P-4m2 InGaAs2(001) [zincblende (100)] on I-42d CdSnAs2(100), fit 4; r2SCAN+rVV10 (remark: not checked against measurements); valence band discontinuity ΔEv (positive if higher in InGaAs2) 0.03 eV; conduction band discontinuity ΔEc (positive if higher in InGaAs2) 0.26 eV
rhombohedral KYS2 (0001)/orthorhombic SrY2O4 (100) stack; r2SCAN+rVV10; interfacial work of separation 0.97 J m⁻²; smallest cross-interface atomic separation 2.61 Å; interfacial dipole shift -1.63 eV
rhombohedral Bi2GeTe4 (0001)/tetragonal GeO2 (100) stack; r2SCAN+rVV10; interfacial work of separation 0.24 J m⁻²; smallest cross-interface atomic separation 3.16 Å; interfacial dipole shift -0.67 eV
I-42d SiO2(001) on P-43m Cu3NbSe4(100); r2SCAN+rVV10 with HSE06 band edges; valence band discontinuity ΔEv (positive if higher in SiO2) -3.75 eV; conduction band discontinuity ΔEc (positive if higher in SiO2) 1.92 eV
ScNi deposited on AlSb (001); r2SCAN; specific interface energy γi -0.07 J m⁻²
Ga0.25Al0.75N/Ga0.9375Al0.0625N heterostructure grown on AlN(0001); HSE06 + spin-orbit coupling (remark: this method failed a lab check: barrier for holes); valence band discontinuity ΔEv (positive if higher in Ga0.25Al0.75N) -0.702 eV
hexagonal Mg (0001)/hexagonal SrTa4O11 (10-12) stack; r2SCAN+rVV10 (remark: this method failed a lab check: work of separation); interfacial work of separation 1.18 J m⁻²
cubic AlAs (110)/tetragonal CuGaSe2 (110) heterojunction; r2SCAN+rVV10 with HSE06 band edges; valence band discontinuity ΔEv (positive if higher in AlAs) -0.12 eV
amorphous Zr0.9Sc0.1O1.95 in contact with InAs; r2SCAN with hybrid band edges (remark: a learned potential made the glass; this method failed its lab check); electron tunneling barrier 2.881 eV; hole tunneling barrier 2.504 eV
crystalline TaTi deposited on amorphous Al2O3, with 2 interfacial O atoms per nm²; r2SCAN with HSE06 band edges (remark: a learned potential made the glass; doubtful); p-SBH 4.437 eV
hexagonal Ti2InN (0001)/orthorhombic Sr2Sn (001) stack; r2SCAN+rVV10 with HSE06 band edges (remark: this method failed a lab check: a barrier's change between two metals on one substrate); n-SBH 0.54 eV; p-SBH -0.02 eV
Mo deposited on 4H-SiC (000-1); r2SCAN with HSE06 band edges (remark: this method failed its lab check); n-SBH 1.05 eV; p-SBH 2.08 eV [experiment: Mo on SiC (4H): Schottky barrier for electrons 0.68 eV (298 K, sputtered Mo contact, no nitrogen); Mo on SiC (6H): Schottky barrier for holes 1.6 eV (300 K, p-type, I-V)]